formula, case, method, remark, energy of the transition state with respect to the separated reactants [eV], surface reaction barrier starting from the adsorbed state [eV], "ETS(inhibited) − ETS(uninhibited), each at its best site [eV]"
amorphous HfO₂ surface bearing 6.7 OH groups per nm², "reaction Hf(NMe2)4 → HfC8H24N4(H)* (in which the surface's O-H bond parts, with what it took from the surface in brackets; Hf(NMe2)4 = tetrakis(dimethylamido)hafnium) at a full inhibitor layer of (dimethylamino)trimethylsilane (bound by SiMe3(NMe2) + H* → SiC3H9* + C2H7N; 2.5 per nm²), surface cell area 1.19 nm²", optB88-vdW//r2SCAN+rVV10, not checked against measurements; one patch of a glass that a learned potential made, -0.78, 0.44, 1.50